Ti2Fe3Ga (space group P63/mmc) was studied in PET-OMat-S (machine-learned potential), where its B_0 equals 161 GPa.
Sc2CuO4 (space group R3m) was studied in LDA, where its magnetization M equals 0.00 Bohr magnetons per atom.
Within GGA-PBEsol, Cu2IrGa (space group Fm-3m) (pressurized to 20 GPa) is found to have a cell parameter a of 5.745 Å, a crystal density of 13.63 g/cm^3, a ⟨d_NN⟩ of 2.488 Å, a minimum first-shell distance around Ir of 2.488 Å, a distance from iridium to the furthest atom in its first coordination sphere of 2.488 Å and a ΔV/V_0 of -7.791 %.
Within PET-OMAD-S (machine-learned potential), Ti3C2Ge (space group P63/mmc) (-0.8% biaxial strain in the (0001) plane) is found to have a strain energy of 1.799 meV/atom and a mean in-plane stress (negative in compression) of -3.041 GPa.
Within HSE06@PBE, MgZn5Se6 (space group P3m1) (-0.8% biaxial strain in the (10-10) plane) is found to have a calculated smallest direct gap of 2.659 eV.
Ge8SSe7 (space group Cm) ((001) plane strained biaxially by +1.6%) was studied in HSE06@PBE, where its calculated smallest direct gap equals 1.562 eV.
Within LDA, MgCr4S8 (space group R3m) is found to have a near-Fermi-level density of states (DOS, window half-width ≈ 0.4 eV) of 0.430 states/eV per atom, a spin polarisation near the Fermi level of 80.59 % and a max. atomic spin moment m_s of 2.580 Bohr magnetons.
Within GGA-PBE, Al2PAs (space group P3m1) (remark: without LO-TO splitting) is found to have an ω_max(Γ) of 404 1/cm.